{"formula": "Si-Si bond cleavage in SiH(SiH3)F-SiH3 (a cluster model of silicon) by OH⁻ in aqueous solution", "case": "3 extra explicit H2O, [etchant] = 1 M, associative pathway", "xc": "LC-ωPBE-D3(BJ)/SMD//B3LYP-D4", "remark": "this method missed its lab check; rough, as its top isn't a saddle", "Gibbs free energy barrier at 25 °C (largest rise from the reactants or any preceding minimum) [kJ mol⁻¹]": 38.3, "log10 of the Eyring rate constant per bond (s⁻¹) at 25 °C and 1 M etchant": 6.1}
{"formula": "gas-phase ion-pair formation e⁻ + PhNO2 → C6H4NO2⁺ (SMILES O=[N+]([O-])c1[c]cccc1) (rearranged) + H⁻ + e⁻", "case": "parent molecule: nitrobenzene", "xc": "CCSD(T)//ωB97X-D3(BJ)", "remark": "not checked against measurements", "E_th (thermochemical, 0 K) [eV]": 11.81}